DFT results

| compound | space group | theory | reflectance at 450 nm [%] | reflectance at 550 nm [%] | reflectance at 633 nm [%] | reflectance at 650 nm [%] |
|---|---|---|---|---|---|---|
| Ta2GeC | R3m | r2SCAN | 46 | 49 | 55 | 56 |
| monoclinic Ag7Te2S2 | C2/m | r2SCAN | 32 | 28 | 27 | 27 |
| TiPd2Bi | P4/mmm | r2SCAN | 52 | 59 | 61 | 61 |
| tetragonal Mg4AlSn | P4/mmm | r2SCAN | 68 | 59 | 51 | 48 |
| Ca3Pd4Sn2 | C2/m | r2SCAN | 40 | 52 | 61 | 63 |
| orthorhombic Sr3Ca3Pd4 | Amm2 | r2SCAN | 46 | 50 | 57 | 58 |
| rhombohedral La3Rh8Bi | R3m | r2SCAN | 54 | 56 | 61 | 62 |
| hexagonal Y2Ru | P-62m | r2SCAN | 58 | 56 | 54 | 54 |
| orthorhombic Y12Ni5Al | Immm | r2SCAN | 51 | 54 | 54 | 55 |
| tetragonal Au5Zn4Sn | P4/mmm | r2SCAN | 78 | 82 | 80 | 80 |
| LaMgNiSn2 | P4/nmm | r2SCAN | 46 | 50 | 52 | 52 |
| tetragonal Ca2Pt4AgSb3 | P-4m2 | r2SCAN | 43 | 45 | 48 | 50 |
| orthorhombic Ti2Rh5P | Pbam | r2SCAN | 60 | 55 | 54 | 54 |
| monoclinic PdAuGa2 | C2/m | r2SCAN | 51 | 56 | 63 | 65 |
| La2Mg3Co2Al | Cm | r2SCAN | 53 | 51 | 51 | 51 |
| orthorhombic Y3GaSi3 | Imm2 | r2SCAN | 46 | 53 | 50 | 49 |
| monoclinic MgInSn4 | C2/m | r2SCAN | 80 | 81 | 82 | 82 |
| tetragonal Ta4Ru5Al | P4/mmm | r2SCAN | 54 | 51 | 49 | 49 |
| tetragonal SrLaBi | I4/mmm | r2SCAN+rVV10 | 40 | 37 | 34 | 33 |
| tetragonal CaInP | P4/nmm | r2SCAN+rVV10 | 34 | 32 | 35 | 35 |
| orthorhombic YRh2B2 | Fddd | r2SCAN | 47 | 41 | 40 | 40 |
| tetragonal Ba2AuGa3Sn4 | P-4m2 | r2SCAN | 58 | 58 | 60 | 60 |
| cubic Cr4RhIr | F-43m | r2SCAN | 70 | 67 | 65 | 65 |
| tetragonal TaCoZn2 | P4mm | r2SCAN | 44 | 51 | 53 | 53 |
| VCo8 | I4/mmm | r2SCAN | 57 | 62 | 65 | 66 |
| tetragonal LaCu4As3 | P4/mmm | r2SCAN | 38 | 41 | 49 | 51 |
| orthorhombic Zr2IrPd | Amm2 | r2SCAN | 49 | 51 | 55 | 54 |
| tetragonal Y2TiPd3Ga4 | P-4m2 | r2SCAN | 48 | 60 | 68 | 67 |
| orthorhombic Sr3In2Sn3 | Cmcm | r2SCAN | 59 | 56 | 53 | 52 |
| orthorhombic La4SbTeS2 | Imma | r2SCAN+rVV10 | 26 | 24 | 20 | 20 |
| hexagonal CaPtGa | P63/mmc | r2SCAN | 54 | 55 | 54 | 56 |
| tetragonal V4Rh5In | P4/mmm | r2SCAN | 63 | 64 | 62 | 62 |